Calculated properties

When the reaction of IrF6 with HI to form IrF5I and HF in the gas phase is calculated with PW6B95-D3(BJ)//ωB97X-D3(BJ) (remark: the same calculation in ωB97M-V missed its lab check on transition metals' reaction enthalpies; strong spin-orbit coupling is left out), the reaction enthalpy at 298 K is -81.0 kJ/mol.
When SiH2Cl2 on Cu(111) is calculated with rev-vdW-DF2, the shortest bond from adsorbate Si to surface Cu is 2.36 Å, the shortest bond from adsorbate H to surface Cu is 1.65 Å, the Cl-Si bond length within the adsorbate is 2.08 Å and the Si-H bond length within the adsorbate is 1.65 Å.
We ran rev-vdW-DF2//r2SCAN+rVV10 on the reaction CH3* + H* → CH4(g) (recombinative desorption) at an adatom and the nearest rest atom (Si-CH3 and Ge-H) on otherwise clean Si(111)-2×2 with adatoms (1.54 nm² cell) (remark: r2SCAN+rVV10 missed its lab check on barriers) and found that its activation barrier is 2.89 eV and its reverse barrier (from the adsorbed products) is 2.17 eV.
We ran LDA on PBEsol geometries on Lu lattice sites left vacant at random in orthorhombic LuSi (lutetium monosilicide) in Cmcm (Lu-site fraction 12%, overall site fraction 6.2/100) and found that its density of states at the Fermi level is 0.49 states/(eV atom).
We ran PBEsol ΔSCF on r2SCAN geometries on the B-F pair (B_Ge–F_i) in diamond-cubic germanium (at the measured lattice, charge 0, atom: Ge with 1 F at 1.97 Å and 3 Ge at 2.42 to 2.43 Å, 2.0 Å from the defect) (remark: such values missed their lab check; one k-point can split like atoms by about 0.3 eV; less sure, as charge may have moved towards the hole) and found that its core-level Ge 2p binding-energy shift (relative to the perfect crystal) is 0.64 eV.
We ran DFT (r2SCAN) on wurtzite Al0.67Sc0.33N doped with Si (12.5% of cation sites), charge-compensated by cation vacancies (4.17% of cation sites) (stress-free, Al24Sc16Si6N48 SQS supercell, one configuration) and found that its longitudinal sound speed along c at open circuit is 8.89 km/s.
When a substitutional nitrogen impurity (N_O) in amorphous InGaZnO4 prepared by melt quenching at 3 K/ps (relative to half a molecule each of N2 and O2, electron chemical potential at the CBM, O site with original nearest neighbours Ga at 1.84, 1.86 Å and In at 2.20 Å) is calculated with DD-PBE0 (remark: a learned potential made the glass; not checked against measurements, and a related check on crystals missed; a single hole may be bound too weakly; one site in one model), the formation energy (charge 0) is 4.66 eV.
When an I atom (bonded to Ti) of intact adsorbed TiI4 on a-Al2O3 (7.2 OH/nm²) (surface coverage 0.90 nm⁻²) is calculated with r2SCAN+rVV10 (remark: one small patch, and a learned potential made the glass; the surface is metastable, as it has a lower form; partly dissociated, with a bond stretched by over 18%; a bond of the surface opens), the bond length I-Ti is 2.74 Å and the height above the adsorbate-free surface's top heavy atom is 2.4 Å.